{"compound": "AgAsSe", "space_group": "Pnma", "method": "HSE06 with spin-orbit coupling", "HSE06 band gap reduction due to spin-orbit coupling [eV]": 0.05}
{"compound": "Ga₁₆AsN₁₅", "space_group": "Im-3m", "method": "HSE06 with spin-orbit coupling", "HSE06 band gap reduction due to spin-orbit coupling [eV]": 0.04}
{"compound": "rock-salt YBi", "space_group": "Fm-3m", "method": "HSE06 with spin-orbit coupling", "HSE06 band gap reduction due to spin-orbit coupling [eV]": 0.00}
{"compound": "CaCdSb₂", "space_group": "Pnma", "method": "HSE06 with spin-orbit coupling", "HSE06 band gap reduction due to spin-orbit coupling [eV]": 0.00}
{"compound": "Ca₅Bi₃O", "space_group": "I4/mcm", "method": "HSE06 with spin-orbit coupling", "HSE06 band gap reduction due to spin-orbit coupling [eV]": 0.00}
{"compound": "CaAl₂Si₂", "space_group": "P-3m1", "method": "HSE06 with spin-orbit coupling", "HSE06 band gap reduction due to spin-orbit coupling [eV]": 0.00}
{"compound": "KCd₂Sb₂", "space_group": "P4/nmm", "method": "HSE06 with spin-orbit coupling", "HSE06 band gap reduction due to spin-orbit coupling [eV]": 0.00}
{"compound": "CdSnSb2", "space_group": "I-42d", "method": "HSE06 with spin-orbit coupling", "HSE06 band gap reduction due to spin-orbit coupling [eV]": 0.17}
{"compound": "Au₂BiSb₃", "space_group": "R-3", "method": "HSE06 with spin-orbit coupling", "HSE06 band gap reduction due to spin-orbit coupling [eV]": 0.00}
{"compound": "Pb₃As₂", "space_group": "R-3m", "method": "HSE06 with spin-orbit coupling", "HSE06 band gap reduction due to spin-orbit coupling [eV]": 0.00}
{"compound": "Bi2In3S7", "space_group": "Cmc21", "method": "HSE06 with spin-orbit coupling", "HSE06 band gap reduction due to spin-orbit coupling [eV]": 0.00}
{"compound": "MgSnBi₂", "space_group": "I-42d", "method": "HSE06 with spin-orbit coupling", "HSE06 band gap reduction due to spin-orbit coupling [eV]": 0.00}